Calculated properties

Si substituting for C near the interface of nitrided SiO2 with 4H-SiC(11-20), 4H-SiC region, 6.8 Å from interface no. 2, 4 Si in the site's first coordination shell by HISS (remark: one site in one model; shallow levels aren't counted) => stable charge state at the VBM of 4H-SiC 1 e, stable charge state for E_F at the 4H-SiC conduction band minimum 0.00 e
C dangling bond (backed by three Si) with added OH near the interface of Al2O3 on 4H-SiC(0001), distance from interface 2 1.1 Å, within 4H-SiC, (000-1) C-face in contact with Al2O3 by HISS (remark: one site in one model; shallow levels aren't counted; a lower structure may be missing; the passivant also bonds to other atoms; the passivant doesn't stay bonded at the defect; the defect moves or rebonds away from this site; its depth differs with its charge) => stable charge state at the VBM of 4H-SiC 1 e, stable charge state for E_F at the 4H-SiC conduction band minimum 0.00 e